Computed values

[r²SCAN+U, by a search for non-collinear orders] cubic Ca2Cu3Mn3Tc8O24 (Pm-3, No. 200): net magnetisation with non-collinear spins allowed = 8.48 μB per formula unit
[HSE06] FeMoO4 (I41md): calculated minimum direct band gap = 1.62 eV, mass per unit volume = 5.53 g/cm^3, signed distance to the hull of all other phases (positive above) = 91 meV atom⁻¹ [expt.: FeMoO4 (β (MnMoO4 type, monoclinic), C2/m): density 4.368 g/cm³ (X-ray density)]
[r²SCAN+rVV10] monoclinic NbSn2Bi (C2/m, No. 12): heat of formation = -0.1 eV per atom
[r²SCAN] tetragonal Sr4Ca2Pb2NF (I4/mmm, No. 139): V/N = 27 Å^3/atom